Calculated properties

When Ge2Y2S5 (space group P-3m1, No. 164) is calculated with LDA (VWN), the effective mass of electrons is 0.30 m_0. We ran LDA on CaSc2Se4 (space group I422) and found that its effective mass of electrons is 0.98 m_0. We ran r2SCAN+D3(BJ) on Y2ScInN4 (space group P4/mmm, No. 123) and found that its effective mass of electrons is 0.08 m_0. When Ba2Al3GaO8 (space group P1) is calculated with PBEsol, the effective mass of electrons is 0.42 m_0. When Rb4HIBr2 (space group P2/m) is calculated with optB88-vdW (remark: doubtful), the effective mass of electrons is 1.06 m_0. We ran r2SCAN on CsRbScInO4 (space group P2/m, No. 10) (remark: doubtful) and found that its effective mass of electrons is 0.57 m_0. We ran r2SCAN on Rb3TaSeTe3 (space group R3m) and found that its effective mass of electrons is 1.00 m_0. When KMgBiCl6 (space group P312, No. 149) is calculated with LDA, the effective mass of electrons is 1.42 m_0. When Be4Se3O (space group P-43m) is calculated with r2SCAN+rVV10, the effective mass of electrons is 0.39 m_0. When Ag2SrGeCl6 (space group R3, No. 146) is calculated with WC, the effective mass of electrons is 1.22 m_0. When Sn3SSe5 (space group P3m1, No. 156) is calculated with LDA, the effective mass of electrons is 0.31 m_0. When ordered Sc0.5In0.5N (space group R3m, No. 160) is calculated with PBEsol, the effective mass of electrons is 0.20 m_0. We ran BEEF-vdW on Fr3ScF6 (space group I4/m, No. 87) and found that its effective mass of electrons is 0.43 m_0. We ran GLLB-SC on rock-salt TlCl (space group Fm-3m) and found that its effective mass of electrons is 0.37 m_0. Experimentally, TlCl (Pm-3m) has an electron mass of 0.56 m_e (polaron mass, low temperature, cyclotron resonance). When Ba2InBiO6 (space group R-3) is calculated with HSE06, the effective mass of electrons is 0.26 m_0. We ran r2SCAN+D4 on Na2TlBiIBr5 (space group P1, No. 1) (remark: doubtful) and found that its effective mass of electrons is 0.95 m_0. When Al2TeS4 (space group C2/m, No. 12) is calculated with r2SCAN+D3(BJ), the effective mass of electrons is 0.43 m_0. When K2NaLuF6 (space group I4/m, No. 87) is calculated with r2SCAN, the effective mass of electrons is 0.55 m_0. We ran optB86b-vdW on YSc3In2N6 (space group P3m1, No. 156) and found that its effective mass of electrons is 0.35 m_0. We ran PBEsol on Zr2Pt2GeC (space group R3m, No. 160) and found that its effective mass of electrons is 0.14 m_0. When Lu2Ti2O7 (space group C2/m) is calculated with TASK (remark: doubtful), the effective mass of electrons is 2.78 m_0. We ran r2SCAN on ordered Cd0.2Zn0.8O (space group I-4m2, No. 119) and found that its effective mass of electrons is 0.14 m_0. When Ag2ScF5 (space group Immm, No. 71) is calculated with r2SCAN, the effective mass of electrons is 0.63 m_0. We ran HSE06 on CaZrSn2O7 (space group C2, No. 5) and found that its effective mass of electrons is 0.48 m_0.